First-principles data

According to RPBE, asymmetric Σ33 CSL boundary in bcc Mo with interstitial O, planes (-2 -13 5)/(-3 -3 2), misorientation 33.6° (position 86 in the MLIP stability order of 90 sites (most stable = 1), coverage of 0.72 solute atoms per nm²) (remark: not checked against measurements) has a segregation energy from its most stable site in bulk Mo (negative if bound) of -0.52 eV.